Compound, Symmetry, System, Theory, Remark, Result
Ba3FeSn2O9, P-3m1, -, HISS, -, net spin moment 0.27 Bohr magnetons per atom
CsSnFBr2 (010), No. 11, 10.9 Å thick film, vdW-DF3-opt1, doubtful: it includes the strain energy of another functional's geometry, E_surf 0.30 J m-2
KB3H8, P21/m, -, DFT-PBEsol, -, computed width of the largest electronic gap close to EF 5.744 eV; computed ε(lowest unoccupied) − ε(highest occupied) 5.744 eV
LaPtCu4, No. 216, "Ga_Pt, substituted fraction x = 1/4", DFT (r2SCAN), -, DOS within ~0.4 eV of EF 0.428 states/eV per atom
CaAg2GaS4 (100), No. 121, 6.8 Å thick film, DFT (LDA), doubtful: it includes the strain energy of another functional's geometry, E_surf 0.55 J m-2
SnGe11Si2, No. 8, "neutral V_Ge (site 9 of 11), 42-atom simulation cell, with respect to the elemental phases", SevenNet-0 (machine-learned potential), doubtful, formation energy E_f 1.05 eV
Ag2Cu7, P-31m, -, DFT-PBEsol, -, lowest Γ-point phonon frequency excluding acoustic modes (imaginary reported as negative) 78.84 cm-1
Sc2Ni2Si, C2/c, "(010) surface, 10.0 Å film", hybrid DFT (HSE06), doubtful: it includes the strain energy of another functional's geometry, E_surf 1.74 J m-2